First-principles data

| Compound | Symmetry | Functional | Heat of formation [eV atom⁻¹] |
|---|---|---|---|
| orthorhombic SnGaYAl | Pmmm, No. 47 | r2SCAN+rVV10 | -0.48 |
| tetragonal Ga₃AgAs₂Se₂ | P4̄m2, No. 115 | HSE06 hybrid DFT | -0.50 |
| triclinic SnGaCa₂Ba₂ | P1̄, No. 2 | DFT (PBEsol) | -0.40 |
| CdSnGe2As4 | I-4 | AM05 | 0.07 |